DFT results

- amorphous HfO2 film surface with an areal OH density of 6.7/nm², reaction GeCl4 → GeCl3* + Cl*, 1.19 nm² cell, gas at 10 Pa: transition-state theory on r2SCAN+rVV10 (remark: this method missed its lab check on sticking probabilities; a higher saddle may lie on the way; a lower path may exist; one patch of a glass that a learned potential made; with estimated vibrations) log10 of the prefactor of the reaction from the adsorbed state in s⁻¹ (250 °C) 12.9, log10 of the rate constant of the reaction from the adsorbed state in s⁻¹ (250 °C) 7.4
- clean (111) facet of Cu, reaction [C6H6N]* + Ru(EtCp)2 → EtCp* + [C6H6N]Ru(EtCp) (Ru(EtCp)2 = bis(ethylcyclopentadienyl)ruthenium) at a full inhibitor layer of aniline (bound by aniline → C6H6N* + ½ H2; 5.4 per nm²), less one molecule per cell,, 1.48 nm² cell, gas at 10 Pa: transition-state theory on r2SCAN+rVV10 (remark: not checked against measurements; a higher saddle may lie on the way; a surface atom is drawn up, over an unknown barrier; an inhibitor lifts off the surface, over an unknown barrier; from a constrained structure, not a true saddle; the products lie above the transition state; with estimated vibrations) log10 of the prefactor of the reaction from the adsorbed state in s⁻¹ (250 °C) 13.9, log10 of the rate constant of the reaction from the adsorbed state in s⁻¹ (250 °C) -23.7
- bare TiN(100) surface, reaction RuCpEt(CO)2 → Ru(C5H5)Et(CO)* + CO* (RuCpEt(CO)2 = dicarbonyl(cyclopentadienyl)(ethyl)ruthenium) at a full inhibitor layer of butanethiol (bound by BuSH → C4H9S* + ½ H2; 5.6 per nm²), less one molecule per cell,, 1.78 nm² cell, gas at 10 Pa: transition-state theory on r2SCAN+rVV10 (remark: not checked against measurements; a higher saddle may lie on the way; a spectator ligand has slipped on or left its metal; an unconfirmed saddle; its electronic state is in doubt; the inhibitors move aside, over an unknown barrier; the reference layer relaxed to a lower form; with estimated vibrations) log10 of the prefactor of the reaction from the adsorbed state in s⁻¹ (250 °C) 12.0, log10 of the rate constant of the reaction from the adsorbed state in s⁻¹ (250 °C) -15.5
- clean (0001) facet of Ru, reaction HfCp2Me2 → C12H15Hf* + H* (by C-H scission; HfCp2Me2 = bis(cyclopentadienyl)dimethylhafnium) at a full inhibitor layer of acetylacetone (enol) (bound by Hacac → C5H7O2* + ½ H2; 2.5 per nm²), 1.57 nm² cell, gas at 10 Pa: transition-state theory on r2SCAN+rVV10 (remark: not checked against measurements; the inhibitors move aside, over an unknown barrier; with estimated vibrations) log10 of the prefactor of the reaction from the adsorbed state in s⁻¹ (250 °C) 10.6, log10 of the rate constant of the reaction from the adsorbed state in s⁻¹ (250 °C) -2.3
- a-MoO3 with 4.1 OH/nm² (Mo native oxide model), reaction O-H* + Hf(MeCp)2Me2 → O-Hf(MeCp)Me2* + MeCpH (Hf(MeCp)2Me2 = dimethylbis(methylcyclopentadienyl)hafnium), 1.46 nm² cell, gas at 10 Pa: transition-state theory on r2SCAN+rVV10 (remark: this method missed its lab check on sticking probabilities; an upper limit; from a constrained structure, not a true saddle; one patch of a glass that a learned potential made; with estimated vibrations) log10 of the prefactor of the reaction from the adsorbed state in s⁻¹ (250 °C) 12.0, log10 of the rate constant of the reaction from the adsorbed state in s⁻¹ (250 °C) 3.1
- (101)-oriented α-cristobalite SiO2 with surface Si–H species at an areal density of 4.9 nm⁻², reaction Si-H* + Ru(PhEt)(Et-chd) → Si-Ru(Et-chd)(PhEt·H)* (Ru(PhEt)(Et-chd) = (1-ethyl-1,4-cyclohexadiene)(ethylbenzene)ruthenium), 1.63 nm² cell, gas at 10 Pa: transition-state theory on r2SCAN+rVV10 (remark: this method missed its lab check on sticking probabilities; a lower path may exist; with estimated vibrations) log10 of the prefactor of the reaction from the adsorbed state in s⁻¹ (250 °C) 13.4, log10 of the rate constant of the reaction from the adsorbed state in s⁻¹ (250 °C) 0.1
- (110)-oriented W with a (2×1) superstructure of O in threefold hollows (one O per two surface W atoms), reaction Hf(NMe2)4 → Hf(NMe2)3* + NMe2* (Hf(NMe2)4 = tetrakis(dimethylamido)hafnium) at a full inhibitor layer of butanethiol (bound by BuSH → C4H9S* + ½ H2; 5.3 per nm²), 1.70 nm² cell, gas at 10 Pa: transition-state theory on r2SCAN+rVV10 (remark: not checked against measurements; from a constrained structure, not a true saddle; with estimated vibrations) log10 of the prefactor of the reaction from the adsorbed state in s⁻¹ (250 °C) 8.1, log10 of the rate constant of the reaction from the adsorbed state in s⁻¹ (250 °C) -53.9
- clean (110) facet of Mo, reaction [C3H4F3S]* + MoO2Cl2 → Cl* + [C3H4F3S]MoO2Cl* at a full inhibitor layer of CF3C2H4SH (bound by CF3C2H4SH → C3H4SF3* + ½ H2; 5.9 per nm²), less one molecule per cell,, 1.54 nm² cell, gas at 10 Pa: transition-state theory on r2SCAN+rVV10 (remark: not checked against measurements; from a constrained structure, not a true saddle; the reference layer relaxed to a lower form; the top may be a constrained point on the way into the layer; with estimated vibrations) log10 of the prefactor of the reaction from the adsorbed state in s⁻¹ (400 °C) 12.2, log10 of the rate constant of the reaction from the adsorbed state in s⁻¹ (400 °C) 4.8